r²SCAN gives FeNiGe (space group Cmcm) a mass density of 8.55 g/cc, a decomposition energy ΔE$_{d}$ (compound minus competing phases) of 52 meV per atom, a cohesive energy of 4.53 eV atom⁻¹ and a density of states at the Fermi level of 0.47 per eV per atom.
r²SCAN predicts that In$_{5}$AlO$_{4}$ (space group P$\bar{1}$) has a total magnetic moment per atom of 0.0 μB per atom.